Computed values

Sc4Pt3Al16 (P4/mmm) by r2SCAN → formation energy per atom -0.66 eV/atom
triclinic CdBiSb (#2) by r²SCAN+rVV10 → formation energy per atom 0.06 eV/atom
trigonal Li2RuBr6 (#162) by r²SCAN+rVV10 → formation energy per atom -0.97 eV/atom
Ca2Pd3Bi4 (I4/mmm) by r²SCAN+rVV10 → formation energy per atom -0.59 eV/atom